{"compound": "InGaAs2", "system": "recoiling Ga atom, single 7.57 eV PKA trajectory in CuAu-ordered zinc blende, 144-atom cell, T = 0 K, struck atom bonded to 4 As, kicked about 3° off [-1-1-1] and 68° from the nearest bond, line passing 2.2 Å from the In atom 3.5 Å ahead", "method": "RPBE on r2SCAN geometries", "remark": "not checked against measurements", "total formation energy of the relaxed residual defects [eV]": 3.88}
{"compound": "gallium antimonide (GaSb)", "space_group": "F-43m", "system": "recoiling Sb atom, E_recoil = 17.2 eV, single run, T = 0 K, N = 144 atoms, CN = 4 (Ga), PKA direction [-0.08 -1 -0.75], 33° off the PKA→Ga bond vector, impact parameter b = 0.7 Å to Sb 4.3 Å ahead", "method": "PBEsol on r2SCAN geometries", "remark": "not checked against measurements", "total formation energy of the relaxed residual defects [eV]": 2.85}
{"compound": "GaP", "space_group": "F-43m", "system": "recoiling Ga atom, bonded to 4 P, 144-atom cell at 0 K, kicked along [1 1 0.17], 28° from pointing at a bonded neighbour, on a line that passes 0.5 Å from the Ga atom 3.8 Å ahead, one trajectory after a recoil of 35.7 eV", "method": "r2SCAN meta-GGA", "remark": "not checked against measurements; the atoms were still rearranging at a trajectory's end", "total formation energy of the relaxed residual defects [eV]": 7.70}
{"compound": "hafnium oxide (HfO2)", "system": "recoiling O atom, baddeleyite, monoclinic, a < b < c, β = 99°, PKA with 3 Hf nearest bonded neighbours, 192 atoms, 0 K, PKA [0.28 -0.91 -1], angle to a bonded-neighbour direction 45°, impact parameter 0.3 Å relative to the O atom 2.5 Å ahead, E_R = 39.1 eV, single trajectory", "method": "RPBE on r2SCAN geometries", "remark": "not checked against measurements", "total formation energy of the relaxed residual defects [eV]": 4.93}
{"compound": "boron nitride (BN)", "system": "recoiling B atom, hexagonal BN structure, bonded to 3 N, 192-atom cell at 0 K, at r2SCAN+rVV10's lattice, kicked about 3° off [11-20], 33° from pointing at a bonded neighbour, on a line that passes 0.1 Å from the B atom 2.5 Å ahead, one trajectory after a recoil of 81 eV", "method": "HSE06 on r2SCAN geometries", "remark": "not checked against measurements", "total formation energy of the relaxed residual defects [eV]": 11.33}
{"compound": "silicon carbide (SiC)", "space_group": "P63mc", "system": "recoiling C atom, 4H polytype, single trajectory of a 97.2 eV PKA on one of the inequivalent sites, coordinated by 4 Si, 192-atom supercell at 0 K, recoil direction about 3° from [0001] and 68° from the direction to a bonded neighbor, impact parameter 0.2 Å with the Si atom 3.1 Å ahead", "method": "HSE06 on r2SCAN geometries", "remark": "not checked against measurements", "total formation energy of the relaxed residual defects [eV]": 17.79}
{"compound": "InP", "space_group": "F-43m", "system": "recoiling P atom, bonded to 4 In, 144-atom cell at 0 K, kicked along [0.17 -1 0.01], 48° from pointing at a bonded neighbour, on a line that passes 1.7 Å from the In atom 4.6 Å ahead", "method": "r2SCAN molecular dynamics", "remark": "not checked against measurements", "stored defect energy after relaxation (15.7 eV PKA) [eV]": 4.98, "stored defect energy after relaxation (17.2 eV PKA) [eV]": 6.11}
{"compound": "IGZO (InGaZnO4)", "system": "recoiling O atom, layered, Ga/Zn ordered, cell edges b < a < c, bound to 2 Ga and 2 Zn, 182 atoms in the cell, 0 K, PKA direction [-0.03 -1 -0.16] (44° from the nearest bond direction), aimed 0.7 Å wide of the Ga atom 3.9 Å ahead", "method": "r2SCAN molecular dynamics", "remark": "not checked against measurements", "stored defect energy after relaxation (17.2 eV PKA) [eV]": 6.19}